Computed values

InAl5As2P4 in No. 1 / MACE-MPA-0+D3(BJ) (machine-learned potential) / bulk modulus: 94 GPa
ScGaGeSiO7 in P1 / DFT-PBEsol / bulk modulus: 148 GPa